{"formula": "theta-aluminum oxide", "case": "Mg_Al, on the Al site with 6 O neighbours at a mean 1.93 Å, net spin 2 μB at charge +1 and 1 μB at charge 0", "xc": "HISS + one-dimensional multiphonon theory with HSE06 coupling", "remark": "from an extrapolated curve; near or past the s-wave limit, so it only shows fast capture; such values missed their lab check badly, and real capture can be far faster", "direct multiphonon capture cross-section at 300 K (hole capture at charge 0) [cm²]": 4.4e-15}
{"formula": "3C-silicon carbide", "sg": "F-43m", "case": "Cu_Si, net spin 3 μB at charge 0 and 2 μB at charge -1", "xc": "r²SCAN + one-dimensional multiphonon theory with HSE06 coupling", "remark": "the spin is unsure; other routes probably dominate; such values missed their lab check badly, and real capture can be far faster", "direct multiphonon capture cross-section at 300 K (hole capture at charge -1) [cm²]": 1.7e-18}
{"formula": "silicon (Si)", "case": "Au_Si–Ga_Si, net spin 1 μB at charge -1 and 0 μB at charge -2", "xc": "DD-r²SCAN + one-dimensional multiphonon theory with HSE06 coupling", "remark": "such values missed their lab check badly, and real capture can be far faster", "direct multiphonon capture cross-section at 300 K (electron capture at charge -1) [cm²]": 1e-17}
{"formula": "wurtzite ZnO", "sg": "P63mc", "case": "Ga on Zn's site next to a vacancy of O, net spin 0 μB at charge +3 and 1 μB at charge +2, in a metastable form at charge +2", "xc": "HSE06 + one-dimensional multiphonon theory", "remark": "one charge is never the lowest (negative U); the pair isn't bound at some charges; from an extrapolated curve; near or past the s-wave limit, so it only shows fast capture; such values missed their lab check badly, and real capture can be far faster", "direct multiphonon capture cross-section at 300 K (electron capture at charge +3) [cm²]": 1.8e-11, "direct multiphonon capture cross-section at 150 K (electron capture at charge +3) [cm²]": 3.9e-11, "direct multiphonon capture cross-section at 450 K (electron capture at charge +3) [cm²]": 1.1e-11, "direct multiphonon capture coefficient at 300 K (electron capture at charge +3) [cm³/s]": 0.00043, "activation energy of the capture cross-section near 300 K (electron capture at charge +3) [eV]": -0.03}
{"formula": "gallium nitride (GaN)", "case": "Ge_Ga–Mn_Ga, net spin 4 μB at charge +1 and 5 μB at charge 0", "xc": "HISS + one-dimensional multiphonon theory with HSE06 coupling", "remark": "other routes probably dominate; such values missed their lab check badly, and real capture can be far faster", "direct multiphonon capture cross-section at 300 K (electron capture at charge +1) [cm²]": 5e-24}
{"formula": "gallium arsenide (GaAs)", "case": "Pd_Ga, net spin 2 μB at charge -1 and 1 μB at charge -2", "xc": "DD-r²SCAN + one-dimensional multiphonon theory with HSE06 coupling", "remark": "the spin is unsure; from an extrapolated curve; such values missed their lab check badly, and real capture can be far faster", "direct multiphonon capture cross-section at 300 K (electron capture at charge -1) [cm²]": 6.2e-17}
{"formula": "aluminum nitride (AlN)", "case": "S_N, net spin 0 μB at charge +1 and 1 μB at charge 0", "xc": "r²SCAN + one-dimensional multiphonon theory with HSE06 coupling", "remark": "from an extrapolated curve; other routes probably dominate; such values missed their lab check badly, and real capture can be far faster", "direct multiphonon capture cross-section at 300 K (electron capture at charge +1) [cm²]": 1.7e-15}
{"formula": "beta-silicon nitride", "case": "Si_N–H_i, on the N site with 3 Si neighbours at a mean 1.74 Å, net spin 1 μB at charge +1 and 0 μB at charge 0", "xc": "HSE06 + one-dimensional multiphonon theory", "remark": "one charge is never the lowest (negative U); from an extrapolated curve; such values missed their lab check badly, and real capture can be far faster", "direct multiphonon capture cross-section at 300 K (hole capture at charge 0) [cm²]": 9.5e-16, "direct multiphonon capture cross-section at 150 K (hole capture at charge 0) [cm²]": 1.3e-15, "direct multiphonon capture cross-section at 450 K (hole capture at charge 0) [cm²]": 7.8e-16, "direct multiphonon capture coefficient at 300 K (hole capture at charge 0) [cm³/s]": 1.1e-08, "activation energy of the capture cross-section near 300 K (hole capture at charge 0) [eV]": -0.01}
{"formula": "rutile tin dioxide", "case": "In_Sn, net spin 2 μB at charge +1 and 1 μB at charge 0", "xc": "DD-r²SCAN + one-dimensional multiphonon theory with HSE06 coupling", "remark": "from an extrapolated curve; other routes probably dominate; such values missed their lab check badly, and real capture can be far faster", "direct multiphonon capture cross-section at 300 K (electron capture at charge +1) [cm²]": 1.4e-24}
{"formula": "monoclinic zirconium dioxide", "case": "N_i, net spin 0 μB at charge +3 and 1 μB at charge +2", "xc": "HISS + one-dimensional multiphonon theory with HSE06 coupling", "remark": "the host also self-traps holes; the repulsion is overstated; such values missed their lab check badly, and real capture can be far faster", "direct multiphonon capture cross-section at 300 K (hole capture at charge +2) [cm²]": 9.1e-20}
{"formula": "ordered Hf0.5Zr0.5O2", "sg": "Pc", "case": "Y_Zr–H_i, net spin 1 μB at charge -1 and 0 μB at charge -2, in a metastable form at charge -1", "xc": "r²SCAN + one-dimensional multiphonon theory with HSE06 coupling", "remark": "one charge is never the lowest (negative U); the host also self-traps holes; from an extrapolated curve; near or past the s-wave limit, so it only shows fast capture; depends on where the coupling is taken; such values missed their lab check badly, and real capture can be far faster", "direct multiphonon capture cross-section at 300 K (hole capture at charge -2) [cm²]": 1.2e-12}